Computed values

r²SCAN+rVV10 run on α-cristobalite SiO2(101) slab bearing 4.9 single silanols (≡Si-OH) per square nanometer of surface, band of the O-H stretch of weakly hydrogen-bonded OH bonded to Si (the higher in wavenumber of 2 such; 2 modes per cell) at the reacting site before the step Hf-O-H* + HfCl4 → Hf-O-HfCl3* + HCl (earlier: HfCl4 binds at O-H and loses Cl as HCl, then H2O replaces the grafted group's Cl with OH, releasing HCl (three times)), 1.6 nm² supercell finished: mean length of the stretching bonds = 0.965 Å, Cartesian force constant between the bond's two atoms (along the bond) = 48.7 eV/Å², hydrogen-bond length from H to O = 2.52 Å